Calculated properties

- Cs₂LiDyBr₆ [P4/mmm, No. 123]: HSE06 magnetic moment 0.50 μB per atom
- KGaPH [P3m1, No. 156]: r2SCAN+D3(BJ)-ATM formation energy -0.51 eV per atom